{"formula": "As2Se3", "sg": "C2/m, monoclinic", "case": "interstitial Li (Li_{i})", "xc": "r2SCAN+rVV10", "remark": "this charge state isn't settled", "distance from the Li atom to its nearest neighbour, Se (charge -1) [Å]": 2.67}
{"formula": "ordered Mg0.125Zn0.875Se", "sg": "F-43m, cubic", "case": "interstitial Li (Li_{i}), ordered phase of the alloy", "xc": "DD-RSH-CAM", "distance from the Li atom to its nearest neighbour, Se (charge +1) [Å]": 2.41}